monoclinic Ga₂O₃ (100), d_slab = 12.1 Å; DFT-PBE; surface energy: 0.47 J/m2
Cd2Zn3S5 in R3m, (11-20) surface, 7.9 Å film; PET-OMat-S (machine-learned potential); surface energy: 0.30 J/m2
Li₃Bi (0001) in P6₃/mmc, No. 194, d_slab = 4.3 Å; DFT-PBE; surface energy: 0.36 J/m2
fluorite-type CoSi2 in Fm-3m, (110) surface, 11.4 Å film; PET-OMat-S (machine-learned potential); surface energy: 1.64 J/m2
CoSbS (001) in P2₁3, No. 198, d_slab = 11.5 Å; DFT-PBEsol; surface energy: 1.10 J/m2
FeB-type HfSi in Pnma, (100) surface, 10.3 Å film; DFT (r2SCAN) (remark: doubtful: it includes the strain energy of another functional's geometry); surface energy: 2.63 J/m2
4H-Ag (0001), d_slab = 16.9 Å; DFT-PBE; surface energy: 0.72 J/m2; vs experimental value: Ag (Fm-3m): mean surface energy 1.14 J/m² (crystal-vapor)
NiAs-type VP (101̄0) in P6₃/mmc, No. 194, d_slab = 8.0 Å; PW91 (remark: doubtful: it includes the strain energy of another functional's geometry); surface energy: 1.69 J/m2